* β-Si3N4 (space group P63/m), Hf on Si's site next to P on Si's site, charge -3: r2SCAN meta-GGA (remark: such values missed their lab check) initial-state chemical shift of the silicon 2p binding energy for one atom 3.7 Å from the centre of the defect, referenced to the perfect lattice -1.17 eV, initial-state chemical shift of the silicon 2p binding energy for one atom 3.9 Å from the centre of the defect, referenced to the perfect lattice -1.00 eV, initial-state chemical shift of the nitrogen 1s binding energy for one atom 4.0 Å from the centre of the defect, referenced to the perfect lattice -2.22 eV, initial-state chemical shift of the silicon 2p binding energy for one atom 4.7 Å from the centre of the defect, referenced to the perfect lattice -2.07 eV